* Sr₃Cu₂Sb₄ (C2/m): r2SCAN+rVV10 ε2 at 3 eV excluding the intraband (Drude) term 12, ε2 at 5 eV excluding the intraband (Drude) term 6.7
* Y3Rh4In7 (C2/m): r2SCAN ΔEf -0.63 eV atom⁻¹
* Cr3B7O13Br (F-43c): r2SCAN+U Bader volume averaged over Cr sites 11.4 Å³, Bader volume averaged over B sites 1.2 Å³, Bader volume averaged over O sites 11.5 Å³, Bader volume averaged over Br sites 31.4 Å³
* Ca2PdPtZn (Imm2): r2SCAN K0 78 GPa
* Co₂Ni₂Pt (C2/m): r2SCAN ε2 at 0.5 eV excluding the intraband (Drude) term 98, ε2 at 0.75 eV excluding the intraband (Drude) term 61, ε2 at 1 eV excluding the intraband (Drude) term 40, ε2 at 1.25 eV excluding the intraband (Drude) term 33, ε2 at 1.5 eV excluding the intraband (Drude) term 29, ε2 at 2 eV excluding the intraband (Drude) term 25
* Mg₃Ti₂TaN₆ (C2/m): r2SCAN single-crystal elastic constant C44 154 GPa, single-crystal elastic constant C55 190 GPa, single-crystal elastic constant C66 178 GPa, single-crystal elastic constant C15 -2.7 GPa, single-crystal elastic constant C25 11.4 GPa, single-crystal elastic constant C35 29.7 GPa
* C₇H₁₀N₂O₅ (P2₁): r2SCAN with spin–orbit coupling r2SCAN+SOC band gap 4.76 eV
* La6Ga2Ge (Immm): r2SCAN La 5d PDOS at EF (states/eV/La atom) 0.96, La 4f PDOS at EF (states/eV/La atom) 0.086, Ga 4s PDOS at EF (states/eV/Ga atom) 0.010, Ga 4p PDOS at EF (states/eV/Ga atom) 0.32, Ge 4s PDOS at EF (states/eV/Ge atom) 0.021, Ge 4p PDOS at EF (states/eV/Ge atom) 0.17
* MnAl₂Se₃S (P1): r2SCAN shifted to the HSE06 gap n∞ 2.26, electronic part of the relative permittivity (εel) 5.12, n(589 nm) 2.36, birefringence Δn at long wavelengths 0.022, Δn(589 nm) 0.026, Abbe number (νd) 18
* Pa₂Co₆C (Fm3̄m): HSE06 calculated VBM–CBM gap 0.00 eV
* SrLa₂Zn₃ (P4/mmm): r2SCAN mean atomic volume 27.4 A^3/atom
* SrCaZnSn (F-43m): r2SCAN real permittivity ε′ at 633 nm -4.4, absorptive part ε2 of the complex permittivity for 633 nm light 15
* CsSrTaO4 (P21/m): r2SCAN ΔEf -2.87 eV atom⁻¹
* GaAl₂Te₃ (C2/m): r2SCAN+rVV10 electron effective mass m* 0.47 m0
* Mg2Pd2In (Immm): r2SCAN hyperbolic window width 0.00 eV, absorptive part ε2 of the interband dielectric function averaged from 800 to 2500 nm 26
* BaCr(PO4)2 (P-3): HSE06 calculated direct gap Eg^dir 2.15 eV